First-principles data

PBEsol ΔSCF on r2SCAN+rVV10 geometries run on surface-hydroxylated m-HfO₂(1̄11) (2.3 OH_t and 2.3 OH_br per nm²), surface O atom (bonded to H and Hf, and to Mo of the adsorbate; accepting an H bond from O; 0.1 Å above the adsorbate-free surface's top heavy atom) beside intact adsorbed MoO2Cl2, coverage 0.76 per nm² (remark: its lab check passed, but had no case like this) finished: O 1s core ionization energy (relative to the vacuum level of the surface with no adsorbate, calibrated using one experimental peak) = 536.83 eV, oxygen 1s core-electron binding energy shift (ΔCEBE) from the same level in the substrate = 1.48 eV
HSE06 (partly with r2SCAN force constants) + T-matrix and Boltzmann transport run on cubic diamond (C), Br on a lattice site, charge +1, no free-carrier scattering (remark: the same calculation in r2SCAN missed its lab check on dopants that give free carriers; from a small supercell, whose images affect the defect strongly; the force constants are rough) finished: lattice thermal conductivity κL (300 K, 1e17 defects/cm³) = 2570 W m⁻¹ K⁻¹, phonon thermal conductivity at 300 K and a defect density of 1 × 10¹⁸ cm⁻³ = 2300 W m⁻¹ K⁻¹, lattice thermal conductivity (LTC) with 1 × 10^19 defects/cm^3 at T = 300 K = 1400 W m⁻¹ K⁻¹, lattice thermal conductivity κL (300 K, 1e20 defects/cm³) = 446 W m⁻¹ K⁻¹
scalar-relativistic LDA run on pair of neutral Ni and Ge atoms in vacuum, lowest electronic state found, head-on collision, by centre-of-mass energy (remark: not checked against measurements) finished: minimum approach distance at an energy of 1000 eV = 0.553 Å, minimum approach distance at an energy of 3000 eV = 0.3888 Å
r2SCAN ΔSCF on r2SCAN+rVV10 geometries run on clean Mo(110), N atom (in C6H18HfN3; bonded to 2 C and Hf, and to Mo of the surface; one of 2 alike) of the adsorbed product of the step Hf(NMe2)4 → Hf(NMe2)3* + NMe2*, coverage 0.89 per nm² (remark: its lab check passed, but had no case like this; the product may have lower forms) finished: N 1s binding energy (referenced to the Fermi level, calibrated to one measured line) = 398.67 eV
DD-r2SCAN run on β-Si3N4 [P63/m], interstitial Si, in its lowest form at each charge (remark: the spin is unsure; not checked against measurements) finished: relaxation volume in charge state 0 = 5.3 Å^3, slope of the defect formation energy versus biaxial strain in the (001) plane (tensile positive) for charge state 0 = -159 meV/%, minimum ∂E_form/∂ε over orientations, uniaxial tension along [100] with lateral relaxation, charge state 0 = -147 meV/%, strain sensitivity of the defect formation energy under [100] uniaxial tensile stress, signed maximum over orientations (q = 0) = 57 meV/%
rev-vdW-DF2 run on CH3CHNCH3 adsorbed on Cu(111) finished: d(N_ads–Cu_surf), shortest = 2.09 Å, carbon–carbon bond length in the adsorbate = 1.48 Å, longest intra-adsorbate C-N bond length = 1.47 Å
CCSD(T)//PBE0-D3(BJ) run on gas-phase reaction SnCl3(hfac) → SnCl3 + hfac, hfac: hexafluoroacetylacetonato (remark: not checked against measurements) finished: bond dissociation enthalpy (BDE) at 298 K = 298.4 kJ mol⁻¹
PBEsol on rescaled r2SCAN geometries run on CuAl2 [I4/mcm], free-standing 0.5 nm thick (100) film, 5 atomic layers, both faces Al-terminated and cut 1.09 Å above the next Al layer, 300 K, current along [001] (remark: not checked against measurements) finished: G_ball/W = 9.47 G₀/nm, Sharvin conductance per unit area = 1.47 ×10¹⁵ S/m², Sharvin conductance per unit area relative to the bulk value = 1.28, fraction of bulk conductivity at the same constant scattering time = 1.15
HSE06-D3(BJ)//r2SCAN+rVV10 run on GaN(10-10), with one F on each top Ga and one H on each top N, etch step *GaF + *N + HF(g) + H2O(g) → *GaF-F + *N-H + H2O(g) (HF splitting its H-F bond over GaF and N, with H2O as the proton's relay), 0.99 nm² cell (remark: not checked against measurements) finished: combined adsorption energy of the two reactant molecules before reaction (negative = exothermic) = -1.20 eV, reaction energy from the separated reactants to the separated products = 0.39 eV, ΔE from separated reactants to adsorbed products, prior to desorption = 1.16 eV
r2SCAN+rVV10 run on 2×1-reconstructed clean Ge(001), reaction AsH2C(CH3)3(g) → AsHC(CH3)3* + H* (dissociative adsorption) at the two atoms of one dimer (bare Ge and bare Ge), 2.56 nm² cell finished: r(As-Ge), bond formed, in the product geometry = 2.44 Å, r(H-Ge), bond formed, in the product geometry = 1.54 Å
transition-state theory on PBE0-D3(BJ) run on gas-phase reaction SiH3Cl + HF → SiH2FCl + H2 (remark: not checked against measurements; the barrier from the reactants' complex may be much higher) finished: lg(k′/s⁻¹) at 200 °C and 100 Pa coreactant partial pressure, pseudo-first-order = -8.6, lg(k′/s⁻¹) at 300 °C and 100 Pa coreactant partial pressure, pseudo-first-order = -6.5, lg(k′/s⁻¹) at 400 °C and 100 Pa coreactant partial pressure, pseudo-first-order = -5.0
RPBE//r2SCAN+rVV10 run on Si₀.₅Ge₀.₅(100)-(2×1) with its dimer atoms each bearing one H, etch step (*Si)2(*SiH)GeF + HF(g) + H2O(g) → (*Si)(*SiH)GeF2 + *SiH + H2O(g) (HF breaking the Ge-Si back bond, with H2O as the proton's relay), at a site where one Ge atom starts bonded to F at 1.76, Si at 2.40, Si at 2.41, Si at 2.45 Å, 1.22 nm² cell (remark: not checked against measurements; one random arrangement of the alloy; other bonds change too) finished: reaction energy from the separated reactants to the separated products = 0.29 eV, ΔE from separated reactants to adsorbed products, prior to desorption = 0.27 eV, energy change on desorption of the gaseous product = 0.02 eV
r2SCAN+rVV10//rev-vdW-DF2 run on AlFI₂ adsorbed on the (110) facet of Al₃Ti with Al as the terminating layer (remark: the same calculation in rev-vdW-DF2 missed its lab check) finished: adsorption energy (negative values indicate binding) = -2.55 eV, ΔE_form (ref. Al(s), HF(g), HI(g), H₂(g)) = -5.70 eV
rev-vdW-DF2 run on TiO₂(101) (anatase, clean surface), ordered monolayer of the alcohol C8H18O (R-OH → RO* + H*, R = octyl, H* on a surface anion), 2.58 molecules per nm², 1 per cell (remark: this kind of calculation missed its lab check; such changes were mostly too negative; protons moved, so the layer isn't quite the equation's product) finished: ΔΦ (vacuum level shift, no band bending) = -1.34 eV
CCSD(T)//ωB97X-D3(BJ) run on gaseous PH(NHMe)2, name: bis(methylamino)phosphine (remark: not checked against measurements) finished: vertical IP = 8.70 eV, adiabatic IP = 7.71 eV
r2SCAN-D4//ωB97X-D3(BJ) run on reaction VOF₃(g) + e⁻ → VF₃(g) + O⁻(g) (remark: not checked against measurements) finished: thermochemical onset at 0 K = 4.80 eV